formula & symmetry & case & method & remark & result \\
\hline
BaMn2O4 & P21/m & - & Boltzmann equation in r2SCAN & without scattering by spins & lattice thermal conductivity anisotropy ratio κ_max/κ_min at 300 K (BTE, r2SCAN) 3.24; smallest principal value of the lattice thermal conductivity tensor at 300 K calculated with the r²SCAN functional 2.76 W/mK; mean κ_lat at T = 300 K obtained by solving the phonon Boltzmann equation with r2SCAN force constants 4.94 W/mK \\
tetragonal Fe4Co5 & I4/mmm, No. 139 & - & Meep, on r2SCAN & - & dense L/S contrast of the mask 94.3 %; mask-induced best-focus difference between two pitches 12.8 nm \\
monoclinic ordered Sb2Te1.5Se1.5 & P21/m, No. 11 & - & r2SCAN+rVV10 & - & theoretical density 5.98 g/cm³; energy above the convex hull of competing phases 34 meV/atom; energy of cohesion 2.86 eV/atom \\
Na3NdBr6 & R-3 & (11-26) surface & r2SCAN+rVV10 & perhaps lowered by a distortion & surface energy σ 0.29 J/m² \\
tetragonal Bi2PdO4 & P4/ncc, No. 130 & (001)-oriented surface & DFT-r2SCAN & - & ionization potential 4.58 eV \\
orthorhombic Tb2SeS2 & Immm, No. 71 & - & Boltzmann equation in r2SCAN & - & coherence fraction κ_C/(κ_P + κ_C) at 300 K from r2SCAN BTE calculations 1.37 %; lattice thermal conductivity anisotropy ratio κ_max/κ_min at 300 K (BTE, r2SCAN) 1.85; 300 K lattice thermal conductivity (LTC) in the lowest-κ direction from r2SCAN Boltzmann transport calculations 4.05 W/mK; average phonon broadening relative to mode frequency at 300 K from the BTE with the r2SCAN functional 1.87 %; average lattice thermal conductivity at 300 K (r2SCAN) 6.18 W/mK \\
Cu2In2SiS6 & Cc & - & DFT-r2SCAN & - & ε_∞ (r2SCAN) 7.46 \\
monoclinic Hf3SnO8 & P2, No. 3 & - & G₀W₀@r2SCAN (with r2SCAN's spin-orbit coupling added) & - & calculated E_g^dir (G0W0+SOC) 6.18 eV; calculated difference between the direct and fundamental band gaps (G0W0+SOC) 0.13 eV \\